Computed values

Q: What does DFT-HSE06 give for the Ba2AgAuAs2(11-20) surface (P-6m2) (4.5 Å thick)?
A: The CBM depth below vacuum is 2.31 eV.

Q: What does r2SCAN+D3(BJ)-ATM give for lautite (CuAsS) (Pnma)?
A: The density of states N(E) averaged over approximately E_F ± 0.4 eV is 0.071 states/eV per atom.

Task: estimate the WC result for a neutral Fe-on-Zn antisite defect in La2FeZnO6 (R-3) (40-atom supercell, referenced to the pure elements) (remark: doubtful: it includes the strain energy of another functional's geometry).
Answer: formation enthalpy -0.24 eV

Q: What does OFR2 give for FeIrCo4 (Pmmm) (remark: not the ground state)?
A: The total magnetic moment per atom is 1.51 Bohr magnetons per atom.

Q: What does DFT-HSE06 give for the Sc5PtNi4(1 1 0) surface (P4/mmm) (8.9 Å thick)?
A: The work function is 3.50 eV.

Task: estimate the DFT-r2SCAN result for a neutral native C interstitial in Ti5NbCN5 (P3m1) (48-atom simulation cell).
Answer: largest host-atom relaxation distance 0.238 Å

Task: estimate the HSE03 result for Mn2Fe4CoNi5 (Pmm2).
Answer: total magnetic moment per atom 2.01 Bohr magnetons per atom

Task: estimate the HSEsol result for a (100) thin film of Tl2HSBr (ca. 12 Å thick, in the ordered crystal's own setting, outermost Tl sites occupied by In).
Answer: CBM depth below vacuum 2.99 eV